Computed values

TiN (Fm-3m), in shear on (111) along [11-2], other stresses relaxed
functional: DFT (r2SCAN)
remark: past the first instability in r2SCAN
stored elastic energy under 38.5% shear deformation: 708.4 meV per atom
stored elastic energy under 42% shear deformation: 806.4 meV per atom
stored elastic energy under 45.5% shear deformation: 907.1 meV per atom
stored elastic energy under 49% shear deformation: 1008.6 meV per atom
stored elastic energy under 52.5% shear deformation: 1112.4 meV per atom

Ni2Al3 (P-3m1), D513 structure, in tension along [0001], other stresses relaxed
functional: DFT (r2SCAN)
energy relative to the unstrained structure at 15% tensile strain: 174.0 meV per atom
energy relative to the unstrained structure at 17.5% tensile strain: 220.1 meV per atom
energy relative to the unstrained structure at 20% tensile strain: 267.4 meV per atom
energy relative to the unstrained structure at 22.5% tensile strain: 315.0 meV per atom
energy relative to the unstrained structure at 25% tensile strain: 361.6 meV per atom

GeTe (germanium telluride) (R3m), polar rhombohedral structure, in uniaxial strain normal to (10-10), lateral lattice held
functional: DFT (r2SCAN)
energy relative to the unstrained structure at 1.2% tensile strain: 1.1 meV per atom
energy relative to the unstrained structure at 2.1% tensile strain: 3.1 meV per atom
energy relative to the unstrained structure at 2.6% tensile strain: 4.4 meV per atom
energy relative to the unstrained structure at 3% tensile strain: 5.9 meV per atom
energy relative to the unstrained structure at 3.4% tensile strain: 7.3 meV per atom
energy relative to the unstrained structure at 3.8% tensile strain: 8.5 meV per atom

Ru (ruthenium) (P6₃/mmc), ordered substitutional alloy with As occupying 1/16 of the Ru sites, neutral Ru15As cell of symmetry P-6m2, in tension along [0001], other stresses relaxed
functional: DFT (r2SCAN)
remark: run without spin, though a magnetic state lies lower at the highest stress
energy relative to the unstrained structure at 1% tensile strain: 2.0 meV per atom
energy relative to the unstrained structure at 2.5% tensile strain: 12.0 meV per atom
energy relative to the unstrained structure at 5% tensile strain: 45.5 meV per atom
energy relative to the unstrained structure at 7.5% tensile strain: 96.2 meV per atom
energy relative to the unstrained structure at 8.8% tensile strain: 126.6 meV per atom
energy relative to the unstrained structure at 10% tensile strain: 159.6 meV per atom

Cu (Fm-3m), ordered alloy with Au on 1 of 16 Cu sites, neutral Cu15Au cell of symmetry Im-3m, in tension along [110], other stresses relaxed
functional: DFT (r2SCAN)
energy relative to the unstrained structure at 10% tensile strain: 26.0 meV per atom

AlAs (aluminum arsenide) (F4̄3m), in biaxial tension in (110), equal strains in the plane, free along its normal
functional: DFT (r2SCAN)
elastic strain energy per atom under a biaxial strain of 0.8%: 1.5 meV per atom
elastic strain energy per atom under a biaxial strain of 2%: 9.2 meV per atom
elastic strain energy per atom under a biaxial strain of 4%: 35.6 meV per atom
elastic strain energy per atom under a biaxial strain of 6%: 77.5 meV per atom
elastic strain energy per atom under a biaxial strain of 8%: 133.2 meV per atom
elastic strain energy per atom under a biaxial strain of 10%: 200.2 meV per atom

Mo (molybdenum) (Im3̄m), ordered substitutional alloy with Ti occupying 1/16 of the Mo sites, neutral Mo15Ti cell of symmetry Pm-3m, in tension along [100], other stresses relaxed
functional: DFT (r2SCAN)
energy relative to the unstrained structure at 15% tensile strain: 291.8 meV per atom
energy relative to the unstrained structure at 17.5% tensile strain: 361.4 meV per atom

TiO2 (P42/mnm), rutile-type structure, in shear on (001) along [010], other stresses relaxed
functional: DFT (r2SCAN)
remark: past the first instability in r2SCAN
stored elastic energy under 3.5% shear deformation: 5.1 meV per atom
stored elastic energy under 7% shear deformation: 20.4 meV per atom
stored elastic energy under 10.5% shear deformation: 46.1 meV per atom
stored elastic energy under 14% shear deformation: 82.1 meV per atom
stored elastic energy under 17.5% shear deformation: 128.4 meV per atom
stored elastic energy under 21% shear deformation: 184.7 meV per atom